DFT results

* hydroxylated α-cristobalite SiO$_2$(101) (single silanols, 4.9 OH/nm²), band of the Si-O stretch of O bonded to B and Si (mixed with the bend of OH bonded to Si; bend of OH bonded to B; the higher in wavenumber of 2 such; one mode per cell) at the reacting site after the step B-O-H* + Hf(NMe2)4 → B-O-Hf(NMe2)3* + HNMe2 (earlier: BCl3 binds at O-H and loses Cl as HCl, then H2O replaces the grafted group's Cl with OH, releasing HCl (twice)), 1.6 nm² per periodic cell: rev-vdW-DF2 (remark: the product may have lower forms) mean bond distance of the stretching bonds 1.628 Å
* first transition state in the aqueous oxidation of the Si-H bond of Si(SiH3)2(OH)-H (a cluster model of silicon) by H2O2 with HF, 3 further explicit waters, etchant at 1 mol/L, its parts already together, multistep oxidation; at this point: Si-O forms and H transfer: ωB97M-V/SMD//B3LYP-D4 Wiberg bond index of the Si–H bond to the leaving group 0.89, IAO net charge q(Si) of the central atom 0.68 e, leaving H atom charge (IAO) -0.17 e, Wiberg bond index of the forming Si–O bond 0.37
* non-crystalline In–Ga–Zn oxide with [In]:[Ga]:[Zn] = 3:1:1, 14 Ga atoms, melt-quench model no. 6, without defects: HSE06 on r2SCAN geometries (remark: such values missed their lab check; a learned potential made the glass) mean absolute ⁷¹Ga quadrupolar coupling constant C_Q over all sites 16.4 MHz, average absolute ⁷¹Ga NQCC (C_Q) across the 10 sites bonded to 4 O atoms 16.7 MHz, average absolute ⁷¹Ga NQCC (C_Q) across the 4 sites bonded to 5 O atoms 15.8 MHz
* anatase-phase TiO$_2$ in which 1 Lu and 1 Ta replace Ti atoms in a cell of 16 formula units, lowest-energy arrangement found, stress-free, space group Pm, axes of the ideal anatase cell with a ≤ b, single domain at 0 K, clamped strain: r2SCAN+rVV10 with PBEsol's Born charges and ε∞ (remark: this method missed its lab check; the cell is polar, so this may be a frozen ferroelectric's response) orientationally averaged static dielectric constant 55.9, static k-value in the a direction 64.2, total (electronic + ionic) dielectric constant along b 78.4, c-axis static κ 25.2
* fluorinated ($\bar{1}$11) surface of monoclinic HfO$_2$ with 18.3 F atoms per nm², reaction Hf* + 4 F* + 2 H2O(g) → Hf vacancy + HfF2(OH)2(g) + 2 HF(g) at a top Hf atom (originally bonded to 6 F; already out on the surface, 6.3 Å from its lattice site), restructured surface, 1.31 nm² supercell: rev-vdW-DF2//r2SCAN+rVV10 (remark: r2SCAN+rVV10 missed its lab check on which materials etch; the surface has many rebuilt forms, and lower ones may exist; the surface is metastable, as it has a lower form) energy change of the overall reaction per etched atom 3.02 eV
* rearranged form of bare monoclinic HfO2(001), then modified (O replaced by 2 F: 2.8 per nm²), recoil ejection of HfF3 from the surface, kick along the outward normal to the group HfF3 as a whole with ligands that it shared with its neighbours, which has 4 Hf-O and 3 F-Hf bonds to the surface and whose Hf lies 1.60 Å below the highest atom, 1.06 nm² cell at 0 K: r2SCAN molecular dynamics (remark: not checked against measurements) estimated outward kinetic energy E$_k$ retained by HfF$_3$ after ejection by a recoil of 30.52 eV 1.63 eV
* one additional Cl atom incorporated in an amorphous W$_2$N matrix, in one cell, at the highest saddle of the easiest endless path, with nearby atoms W 2.40, W 2.47, W 2.49, N 2.57, W 2.57, N 2.62, N 2.66, W 2.71, W 2.95 Å away, without zero-point energy: RPBE on rescaled r2SCAN geometries (remark: not checked against measurements; the glass itself settled at a saddle, which makes this unsure; a most stable site has a host atom moved to another place, and a lower one may have been missed; for H in metallic glasses such barriers are mostly above the measured ones; a learned potential made the glass) activation energy for diffusion 3.11 eV
* C (Fd-3m), Au on C's site, charge +1, spin 1, about C3v symmetry, nucleus: C with 3 C at 1.50 Å and 1 Au at 1.90 Å, 1.9 Å from the atom with the most spin: HSE06 principal ¹³C hyperfine coupling constant of smallest magnitude -2.03 MHz, A(¹³C) principal value (second largest in magnitude) -2.03 MHz, largest-magnitude principal value of the ¹³C hyperfine tensor -6.93 MHz, core polarisation term of the ¹³C isotropic HFCC 1.30 MHz
* the reaction TiCl4(g) + 3 SiH3CH3(g) → TiSi(s) + 2 SiCl2(g) + 3 H2(g) + 3 CH4(g): rev-vdW-DF2 (remark: this method missed its lab check, putting depositions too far uphill) ZPE-uncorrected reaction energy (electronic energies only) 1.91 eV, reaction Gibbs energy at 200 °C with all gaseous species at partial pressures of 1 bar -0.34 eV, reaction Gibbs energy at 300 °C with all gaseous species at partial pressures of 1 bar -0.80 eV, reaction Gibbs energy at 400 °C with all gaseous species at partial pressures of 1 bar -1.26 eV
* zinc-blende GaAs (F-43m), Mg on Ga's site next to a vacancy of As, charge +1, spin 1/2, about C3v symmetry, nucleus: As with 4 Ga at 2.44 to 2.47 Å, 6.01 Å from the atom with the most spin, mean of 3 alike: r2SCAN on HSE06 geometries (remark: this charge is never the stable one; not fully relaxed; the isotropic part lacks core polarization; in a test radical the isotropic part was over 25% off the all-electron value) Fermi contact hyperfine constant of ⁷⁵As 9.30 MHz, axial hyperfine interaction parameter b for ⁷⁵As (where A∥ = a + 2b) 3.26 MHz
* Ge, substitutional C atom adjacent to a substitutional P atom, net magnetization 1 μB (q = 0), 0 μB (q = -1): r2SCAN (remark: the pair isn't bound at some charges; such values missed their lab check) FWHM at 0 K of the luminescence from hole capture by a centre of charge -1 0.12 eV
* interstitial O near the interface of amorphous Al2O3 on amorphous In3GaZn2O8, 5.6 Å into the amorphous Al2O3 from interface 1, bonded to 1 Al + 1 O at charge 0, bonded to 3 Al at charge -2: HISS (remark: one site in one model; the same calculation in HSE06 missed its lab check) 0/-2 trap level above the valence band edge of amorphous In$_3$GaZn$_2$O$_8$ 2.58 eV